Task: estimate the PET-OMat-S (machine-learned potential) result for HfZr3Al4N8 (space group P-3m1, No. 164).
Answer: V/N 11 Å³ per atom